Computed values

We ran r²SCAN on tetragonal CN₂Nb₂Ta (space group I4mm) and found that its density is 10.26 g/cm³, its mean distance to the nearest neighbour is 2.152 Å, its lattice constant a is 3.135 Å, its lattice constant c is 13.39 Å and its mean distance from the Ta site to its 6 nearest neighbours is 2.204 Å.
When tetragonal CdCu₂Te₄Ti (space group I-42m) (+1% uniaxial strain along [110], other dimensions held) is calculated with GGA-PBE, the energy relative to the unstrained cell is 0.561 meV/atom and the uniaxial stress, positive in tension is 0.664 GPa.
When trigonal SSeTe₆Zr₄ (space group P3m1) is calculated with optB88-vdW (remark: doubtful: it includes the strain energy of another functional's geometry), the formation energy is -1.04 eV per atom.
We ran PBE+D3(BJ) on 1T-hafnium diselenide (space group P-3m1) (at 2 GPa) (remark: without LO-TO splitting) and found that its highest zone-center phonon is 227 cm⁻¹.